DFT results

Crystal & Symmetry & Case & Functional & Remark & Result \\
\hline
Zn(C$_{2}$H$_{5}$)$_{2}$* dissociation into Zn(C$_{2}$H$_{5}$)* and C$_{2}$H$_{5}$* on Co(0001) & - & - & harmonic transition-state theory on rev-vdW-DF2 & this method missed its lab check on barriers; it probably has a faster way to split; no saddle, as the path falls straight to the products; a reactant or product has no intact minimum & 300 °C reverse rate constant per site at unit coverages, log10(k/s⁻¹) 2.1 \\
CH$_{3}$CH$_{2}$C* dissociation to CH$_{3}$CHC* and H* on C54-phase TiSi$_{2}$(131) with mixed Si/Ti termination (indexed with a < b < c) & - & - & harmonic transition-state theory on r2SCAN+rVV10//rev-vdW-DF2 & the same calculation in rev-vdW-DF2 missed its lab check on barriers & 200 °C forward rate constant, log10(k/s⁻¹) 7.3; 300 °C forward rate constant, log10(k/s⁻¹) 8.4; 400 °C forward rate constant, log10(k/s⁻¹) 9.1; 300 °C reverse rate constant per site at unit coverages, log10(k/s⁻¹) 9.8 \\
a-InGaO (In:Ga = 3:1) & - & In atom (with a share of the trapped electrons; neighbours O at 2.06, 2.10, 2.24 and 2.32 Å; nearest metal In at 2.66 Å; 5.21 Å from the defect) at interstitial H (charge -1; as a hydroxyl; nearest metals In at 2.5 Å, In at 2.5 Å, In at 2.8 Å, In at 3.0 Å and In at 3.3 Å) & r²SCAN & such values missed their lab check, which had only other elements; a learned potential made the glass; it may ionize in a larger cell; metals trap two of the electrons, and in HSE06 such forms are almost never as stable as charge +1; includes a lasting rearrangement of the glass & ¹¹⁵In quadrupolar coupling constant C_Q 190 MHz; quadrupole asymmetry parameter η 0.50 \\
diamond cubic Si & - & substitutional gold adjacent to interstitial vanadium, net spin 2 μB at charge +2 and 1 μB at charge +1 & HISS & may be a broken-symmetry spin state; this method missed its lab check & transition level ε(2+/1+) measured from the VBM 0.18 eV; transition level ε(2+/1+) measured down from the CBM 1.24 eV \\
amorphous In-Ga-Zn oxide (In:Ga:Zn = 1:1:2) & - & Ga atom (bonded to 4 O; 3.21 Å from the defect) at an O vacancy (charge +2; the missing O was bonded to 2 In and 1 Ga; nearest metals In at 2.3 Å, In at 2.3 Å, Ga at 3.2 Å, Ga at 3.3 Å and Ga at 3.3 Å) & LAK on r2SCAN geometries & such values missed their lab check; a learned potential made the glass; includes a lasting rearrangement of the glass & ⁷¹Ga QCC (C_Q) -17.2 MHz \\
a-InZnO (In:Zn = 2:1) & - & O atom (bonded to 3 In and 1 Zn at 1.93 to 2.31 Å), defect-free, quenched sample 8 & LAK on r2SCAN geometries & such values missed their lab check; a learned potential made the glass & ¹⁷O quadrupolar coupling constant C_Q -1.44 MHz \\
a-InGaO (In:Ga = 1:5) & - & O atom (bonded to 1 In and 2 Ga at 1.80 to 2.18 Å), defect-free, quenched sample 6 & LAK on r2SCAN geometries & such values missed their lab check; a learned potential made the glass & ¹⁷O quadrupolar coupling constant C_Q 4.82 MHz \\
hexagonal titanium aluminum nitride Ti$_{2}$AlN & P6$_{3}$/mmc & $\mathrm{Ca_{Al}}$ & r²SCAN & - & Ca site moment, m(Ca) 0 μB; relaxation volume ΔV$_{rel}$ 11.6 Å3; shortest Ca-Ti interatomic distance 2.90 angstrom; shortest Ca-Al interatomic distance 3.04 angstrom \\
the reaction Ru(CO)4* → Ru(CO)3* + CO* on Ru/Si-terminated CsCl-type RuSi(110) precovered with 14.4 Si per nm² & - & 0.97 nm² cell & r2SCAN+rVV10//rev-vdW-DF2 & the same calculation in rev-vdW-DF2 missed its lab check on clean surfaces' barriers; the clean surface's value is doubtful & E$_{TS}$(covered) − E$_{TS}$(clean), both relative to the gas phase 1.18 eV \\
OH⁻ + N(CH$_{3}$)$_{4}$⁺ cleavage of the B-O bond, borosilicate glass cluster model B(OH)F-OSi(OH)$_{3}$, in water & - & 3 further explicit waters, etchant at 1 mol/L, its parts already together, an alternative to the lowest path found, associative path & ωB97M-V/C-PCM//B3LYP-D4 & this method missed its lab check & Δ‡G at 25 °C (greatest increase from the reactants or any preceding local minimum) 87.9 kJ mol⁻¹ \\
amorphous In-Ga-Zn-O (In:Ga:Zn = 2:3:1) & - & O atom (bonded to 1 Ga and 2 Zn; 2.69 Å from the defect) at interstitial H (charge +1; as a hydroxyl; nearest metals Ga at 2.3 Å, Zn at 2.5 Å, In at 2.6 Å, Ga at 3.0 Å and In at 3.2 Å) & HSE06 on r2SCAN geometries & such values missed their lab check; a learned potential made the glass & ¹⁷O quadrupolar coupling constant C_Q 4.19 MHz \\
AlN & P63mc & ordered alloy with O on 1 of 8 N sites, wurtzite structure, neutral Al8N7O cell of symmetry Cm, in shear on (10-10) along [-12-10], other stresses relaxed & r²SCAN & the cell distorts with no load, and only one orientation of that was followed; on a k-mesh that may miss the band edges & computed bandgap E$_{g}$ under 17.5% shear deformation (lowest empty minus highest filled level, zero when the guest atom adds free electrons or holes) 0.21 eV; computed bandgap E$_{g}$ under 21% shear deformation (lowest empty minus highest filled level, zero when the guest atom adds free electrons or holes) 0.24 eV; computed bandgap E$_{g}$ under 22.6% shear deformation (lowest empty minus highest filled level, zero when the guest atom adds free electrons or holes) 0.25 eV; computed bandgap E$_{g}$ under 24.5% shear deformation (lowest empty minus highest filled level, zero when the guest atom adds free electrons or holes) 0.26 eV \\
a single Y adatom on Ru(0001), with a full layer of H in fcc hollows & - & - & r2SCAN+rVV10 & this method missed its lab check on barriers; the adatom is metastable, as it's lower once it enters or rearranges the surface & E$_{a}$ for hopping along the fast-diffusion direction 0.497 eV \\
trigonal Ni-Al compound Ni$_{2}$Al$_{3}$ & P$\bar{3}$m1 & decohesion between adjacent (01$\bar{1}$2) planes, D513 structure, cut between atomic planes 1.83 Å apart, with Ni and Al outermost on both sides & RPBE on rescaled r2SCAN geometries & not checked against measurements; the indices depend on the axes' setting, which may be turned 180° about c from the usual one & ideal work of separation to form two surfaces relaxed with (1×1) periodicity 3.34 J/m2; rigid W$_{sep}$ (both faces together, unrelaxed) 3.43 J/m2; ideal cleavage strength (rigid separation, estimated at the opening where the r2SCAN stress peaks) 23.8 GPa \\
reaction Ir(MeCp)(cod)* → Ir(cyclo[CCH2CH2CHCHCH2CH2CH])(MeCp)* + H* on Ir(211) precovered with 1.1 (MeCp) per nm² & - & 1.82 nm² cell, cod: 1,5-cyclooctadiene & harmonic transition-state theory on r2SCAN+rVV10//rev-vdW-DF2 & the same calculation in rev-vdW-DF2 missed its lab check on clean surfaces' barriers; an adsorbate's ring lies on the surface, and has nearly left its metal; may be too fast, as any rise to the separated fragments isn't counted & 200 °C forward rate constant, log10(k/s⁻¹) 12.9; 300 °C forward rate constant, log10(k/s⁻¹) 12.9; 400 °C forward rate constant, log10(k/s⁻¹) 12.9 \\
β-Ga2O3 & C2/m & N on O's site next to S on O's site, charge +3, on the O site with 3 Ga at 1.84 to 1.94 Å, atom: N with 1 S at 1.62 Å and 3 Ga at 1.95 to 2.26 Å, part of the defect & r²SCAN & - & ground-state q$_{Bader}$(N) -1.53 e \\
4H-CSi & P6$_{3}$mc & ($\mathrm{Mg_{Si}}$–$\mathrm{P_{Si}}$) defect complex, 4H polytype, charge 0, spin 1/2, on the quasi-cubic site of Si and the quasi-cubic site of Si, about C1 symmetry, nucleus: Si with 4 C at 1.87 to 1.89 Å, 1.87 Å from the atom with the most spin & r2SCAN on HSE06 geometries & - & local spin population from Voronoi analysis 0.004 electrons \\
Al(acac) adsorbed on Al/Ru-terminated RuAl(110) & - & acac: acetylacetonate & rev-vdW-DF2 & this method missed its lab check & E$_{f}$ (vs. Al(s), CH$_{4}$(g), H$_{2}$O(g), H$_{2}$(g)) 2.05 eV \\
amorphous In-Ga-Zn oxide (In:Ga:Zn = 3:2:1) & - & Ga atom (bonded to 4 O; 3.14 Å from the defect) at an O vacancy (charge +2; the missing O was bonded to 1 In, 2 Ga and 1 Zn; nearest metals In at 2.3 Å, Zn at 2.4 Å, Ga at 2.6 Å, Ga at 2.7 Å and Ga at 3.1 Å) & r²SCAN & not checked against measurements; a learned potential made the glass; without the cell's charged background, about 0.2 eV higher per unit of positive charge; with the core hole its sign may differ & ΔE$_{B}$(Ga 1s, initial state) with respect to the pristine-film Ga average -0.10 eV; initial-state chemical shift of the Ga 1s XPS binding energy from the same atom's defect-free value -0.12 eV \\
the gas-phase ligand exchange SiHCl2CH2CH3 + Zn(C2H5)2 → SiCl2(CH2CH3)2 + ZnH(C2H5) & - & - & transition-state theory with Eckart tunneling on r2SCAN-D4//ωB97X-D3(BJ) & not checked against measurements & log10 of the high-pressure-limit rate constant (cm³ molecule⁻¹ s⁻¹) at 100 °C -30.7; log10 of the high-pressure-limit rate constant (cm³ molecule⁻¹ s⁻¹) at 200 °C -27.7; log10 of the high-pressure-limit rate constant (cm³ molecule⁻¹ s⁻¹) at 300 °C -25.7; log10 of the high-pressure-limit rate constant (cm³ molecule⁻¹ s⁻¹) at 400 °C -24.3 \\
gallium vacancy near the interface of SiO$_{2}$ with the two polar faces of Al$_{0.25}$Ga$_{0.75}$N & - & 5.8 Å into the Al0.25Ga0.75N from interface 1, the metal face, (0001), of Al0.25Ga0.75N against SiO2, at a site bonded to 4 N & HSE & one site in one model; this method missed its lab check & A$_{iso}$(14N) of the atom with the highest spin population, q = -2 37.0 MHz \\
β-Si3N4(0001) with 6.0 NH2 and 6.0 NH per nm² & - & band of the antisymmetric N-C stretch of CH3 bonded to N (2 modes per cell) at the reacting site before the step N-Hf(NH2)(NMe2)2* + NH3 → N-Hf(NH2)2(NMe2)* + HNMe2 (earlier: Hf(NMe2)4 binds at N-H and loses NMe2 as HNMe2, then NH3 replaces the grafted group's NMe2 with NH2, releasing HNMe2), 1.5 nm² cell & r2SCAN+rVV10 & such values missed their lab check in r2SCAN+rVV10 & intensity-weighted band center in the harmonic approximation 1173 1/cm; harmonic wavenumber after deuteration (H → D) 1171 1/cm \\
reaction Cu(hfac)(cod)* → Cu(hfac)* + cod* on Al-terminated θ-CuAl2(001) precovered with 15.9 Al per nm² & - & 1.83 nm² cell, cod: 1,5-cyclooctadiene, hfac: hexafluoroacetylacetonate & harmonic transition-state theory on RPBE//rev-vdW-DF2 & the surface itself rearranges; the saddle has no imaginary mode on a rigid slab; may be too fast, as any rise to the separated fragments isn't counted & 200 °C forward rate constant, log10(k/s⁻¹) 6.3; 300 °C forward rate constant, log10(k/s⁻¹) 7.4; 400 °C forward rate constant, log10(k/s⁻¹) 8.3 \\
GaSb-I & - & $\mathrm{Sr_{Ga}}$ & HSE & an unsure finite-size correction; not converged with the cell's size; spin-orbit coupling matters here, and is left out; a charge may not be stable; not checked against measurements & transition level ε(1+/0) measured from the VBM 0.09 eV; transition level ε(1+/0) measured down from the CBM 0.79 eV \\
interstitial H atom in the vicinity of the a-Al$_{2}$O$_{3}$/a-SiO$_{2}$ interface & - & 4.3 Å into the amorphous SiO2 from interface 2, bonded to 1 O at charge +1, bonded to 1 Si at charge -1 & HSE & one site in one model; a metastable level; its rebonding leaves an atom further out short of a bond; the H stays a proton, with its electrons on the stack's own atoms; its depth differs with its charge; this method missed its lab check; includes rebonding & vertical defect level above the valence band edge of amorphous Al$_{2}$O$_{3}$, charge state 0 to +1 1.51 eV; E$_{rel}$ (q: 0 → +1, after the vertical transition) 3.15 eV; ΔQ between the relaxed geometries of charge states +1 and 0 9.7 amu^½ Å \\
CoAl(110) slab with one Ir atom substituted at the Al site 2.1 Å below its Al/Co-terminated surface & - & - & rev-vdW-DF2 & this method missed its lab check on pure metals; magnetic, but relaxed without spin & formation energy of substitutional Ir on the Al site (referenced to the elemental solids) 1.94 eV; segregation energy E$_{seg}$ with respect to the same type of site at a depth of 4.1 Å (negative if this site is favoured) -0.35 eV \\
Ge-I & - & ($\mathrm{C_{Ge}}$–$\mathrm{N_{Ge}}$) defect complex, net spin 1 μB at charge 0 and 0 μB at charge -1 & HSE & such values missed their lab check & photoluminescence linewidth at 0 K for recombination of a conduction-band electron with the defect in charge state 0 0.11 eV; emission FWHM at 0 K for hole capture in charge state -1 0.11 eV \\
O$_{2}$ interstitial in amorphous Ga-Zn oxide with a cation ratio of Ga:Zn = 1:2 & - & mean over sites beside voids & r²SCAN & a learned potential made the glass; not checked against measurements; it may sooner change its charge at most sites; a lower hop is often missed; one hop doesn't show how mobile it is; the sites that gave a value needn't be typical & lowest single-hop migration barrier of O$_{2}$ in charge state 0 1.35 eV \\
Zn_Ti defect 5.1 Å beneath the Si/Ti-terminated (210) surface of TiSi & - & axes b < c < a & r2SCAN+rVV10 on rescaled rev-vdW-DF2 geometries & the same calculation in rev-vdW-DF2 missed its lab check on pure metals & formation energy of substitutional Zn on the Ti site (referenced to the elemental solids) 3.36 eV \\
reaction W(C6H6)2(g) + 12 O3(g) → W(s) + C6H6(g) + 6 CO2(g) + 3 H2(g) + 12 O2(g) & - & - & RPBE//rev-vdW-DF2 & this method missed its lab check, putting depositions too far uphill & E$_{elec}$(products) − E$_{elec}$(reactants) -43.85 eV; reaction Gibbs energy at 200 °C with all gaseous species at partial pressures of 1 bar -50.11 eV; reaction Gibbs energy at 300 °C with all gaseous species at partial pressures of 1 bar -51.36 eV; reaction Gibbs energy at 400 °C with all gaseous species at partial pressures of 1 bar -52.59 eV \\
La-doped polar orthorhombic (Pca2_1) HfO$_{2}$ with La on 6.25% of cation sites, compensating vacancies on 1.56% and uncompensated vacancies on 1.56% of the O sites & - & stress-free, one quasi-random Hf30La2O62 cell, uniform polarization reversal with the polar and spacer layers swapping roles & DFT-LDA & not checked against measurements; an electronic state is unsure & energy barrier for polarization reversal 76.4 meV per formula unit; ΔE between final and initial polarization states, E$_{final}$ − E$_{initial}$, with dopants kept on their original sites 31.7 meV per formula unit \\
Ir antisite (Al site, 2.2 Å below the surface) in Al/Ir-terminated IrAl(110) & - & - & rev-vdW-DF2 & this method missed its lab check on pure metals & formation energy of substitutional Ir on the Al site (referenced to the elemental solids) 3.50 eV; segregation energy E$_{seg}$ with respect to the same type of site at a depth of 4.4 Å (negative if this site is favoured) -0.51 eV \\